Within r²SCAN+U, Cr3O8 in Pnnm is found to have an electron density-of-states effective mass of 5.4 mₑ, an electron effective density of states (Nc) at room temperature of 3.2e+20 cm⁻³, a ΔE to next CB (same spin) of 0.00 eV, a separation between E_c↑ and E_c↓ of 0.93 eV, an effective mass of a hole (m*_h) of 2.2 mₑ and a density-of-states mass m_d* for holes of 2.2 mₑ.
Within r2SCAN, europium silver molybdenum oxide (EuAgMo2O8) in I-4 is found to have an electron density-of-states effective mass of 11 mₑ, an electron effective density of states (Nc) at room temperature of 8.8e+20 cm⁻³, a ΔE to next CB (same spin) of 2.56 eV, a separation between E_c↑ and E_c↓ of 2.62 eV, an effective mass of a hole (m*_h) of 11 mₑ and a density-of-states mass m_d* for holes of 12 mₑ.
Within r2SCAN, NaBa4Re3O12 in Im-3m is found to have an electron density-of-states effective mass of 3.9 mₑ, an electron effective density of states (Nc) at room temperature of 2e+20 cm⁻³, an energy separation between the two lowest conduction bands of 0.10 eV, an effective mass of a hole (m*_h) of 2.2 mₑ, a density-of-states mass m_d* for holes of 7.4 mₑ and a valence-band effective DOS at room temperature of 5.1e+20 cm⁻³.
Within r²SCAN+U, thulium iron oxide (TmFeO3) in P63cm is found to have an electron density-of-states effective mass of 16 mₑ, an electron effective density of states (Nc) at room temperature of 1.7e+21 cm⁻³, a ΔE to next CB (same spin) of 0.00 eV, an effective mass of a hole (m*_h) of 3.8 mₑ, a density-of-states mass m_d* for holes of 11 mₑ and a valence-band effective DOS at room temperature of 8.9e+20 cm⁻³.